First-principles data

ωB97X-D3(BJ) gives the post-reactive complex for TaBr₅ + Zn(C₂H₅)₂ → Ta(C₂H₅)Br₄ + Zn(C₂H₅)Br (ligand exchange, gas phase) (spin multiplicity 1) a distance between the Zn and Br atoms that become bonded in the reaction of 2.52 angstrom and a zinc-bromine bond order from Mayer analysis for the bond that the reaction forms of 0.45.

ωB97X-D3(BJ) gives gaseous ZnBr (name: zinc monobromide) a zinc–bromine distance of 2.297 angstrom.